Computed values

## WB₂ [R-3m, no. 166], (01-12) face
DFT-r2SCAN results
work function φ: 4.45 eV

## VW [Pm-3m, no. 221], (110) face
DFT-r2SCAN results
work function φ: 4.88 eV

## CaNi2Si2 [I4/mmm], (102) surface, no spin
DFT-r2SCAN results
work function φ: 3.48 eV

## K2HfReO6 [R-3m], (01-12) surface
r²SCAN+rVV10 results
work function φ: 2.95 eV

## Ta₄CN₃ [P-6m2, no. 187], (11-20) face
DFT-r2SCAN results
work function φ: 4.51 eV

## Ag₃In₈Ga [P422, no. 89], (112) face
DFT-r2SCAN results
work function φ: 4.05 eV

## V₃B₈ [Fmmm, no. 69], (021) face
DFT-r2SCAN results
work function φ: 4.74 eV

## InSnS₂ [R-3m, no. 166], (01-12) face
r²SCAN+rVV10 results
work function φ: 4.89 eV